First-principles data

formula  space group  case  functional  remark  result
(11-20)-oriented ordered In₀.₅Al₀.₅P₀.₅As₀.₅ surface  R3m, rhombohedral  10.3 Å thick film  PBE+D3(BJ)  -  IP 5.2 eV
YCl  -  S-for-Cl substitution in a sheet, S doping level: 25%  r²SCAN  doubtful  work function Φ 3.8 eV
ScInO₃  R-3, rhombohedral  -  GGA-PBEsol  -  lattice parameter a 5.410 angstrom; cell length c 14.35 angstrom; density 5.691 g/cm³; mean nearest-neighbour (NN) spacing 2.072 angstrom; mean nearest-neighbour (NN) distance of indium for a coordination number of 6 2.195 angstrom
Sn₆C₅Ge  P3m1, trigonal  N-for-C substitution (site 2 of 5), N doping level: 20%  rev-vdW-DF2  -  lattice parameter a 3.646 angstrom; cell length c 19.09 angstrom; average distance from the impurity site to the 4 nearest atoms 2.219 angstrom; relative variation of the volume per atom 1.659 %
(10-11)-oriented GeSb₂Te₄ surface  R-3m, rhombohedral  7.3 Å thick film  GGA-PBE  -  work function Φ 4.1 eV
(001)-oriented MoSi2-type Au₂Al surface  -  13.1 Å thick film  PW91  -  DOS near EF (about ±0.2 eV) 0.254 states/eV per atom
(100)-oriented RbMoRuAs₂ surface  I-4m2, tetragonal  3.9 Å thick film  GGA-PBE  -  calculated E_gap 0.0 eV
(10-10)-oriented Nb₂C surface  P-3m1, trigonal  5.4 Å thick film  GGA-PBE  -  γ_surf 3.0 J/m2
B33 ZrNi  Cmcm  (001) surface, 10.2 Å film  GGA-PBE  -  DOS near EF (about ±0.2 eV) 0.883 states/eV per atom
ordered Ga₀.₅Al₀.₅N  P3m1, trigonal  -  GLLB-SC  -  calculated minimum direct band gap 4.575 eV
matlockite (PbFCl)  P4/nmm  In substituting for Pb, under -1.5% of biaxial strain in the (001) plane, 25% In  DFT-LDA  doubtful: it relaxed to a cell whose proportions differ from the given one's by over 8%  total spin moment ms of the cell 0.000 μB; largest on-site spin moment 0.000 μB
ordered Hg₀.₅Zn₀.₅S₀.₇₅Se₀.₂₅  P3m1, trigonal  -  Stillinger-Weber (force field)  -  second-order elastic constant C44 27.07 GPa; Poisson's ratio from the Hill-averaged bulk and shear moduli 0.329; longitudinal wave velocity of the polycrystalline aggregate 4.258 km s⁻¹; isotropic aggregate VS 2.151 km s⁻¹; elastic-constant Debye temperature TD 251.5 K
(11-20)-oriented Cs₂HF surface  R-3m, rhombohedral  4.3 Å thick film  r2SCAN+D3(BJ)  -  IP 3.2 eV
(11-20)-oriented BeZnSe₂ surface  P3m1, trigonal  5.8 Å thick film  HSE06@PBE  -  calculated minimum direct band gap 3.667 eV
willemite-II Si₃N₄  I-43d, cubic  C-for-N substitution, 1 out of 16  RPBE  doubtful: it includes the strain energy of another functional's geometry  ΔE_sub 2.9 eV
ordered Cd₀.₇₅Hg₀.₂₅Se₀.₅S₀.₅  Pm, monoclinic  -  PW91  -  calculated E_gap 0.3 eV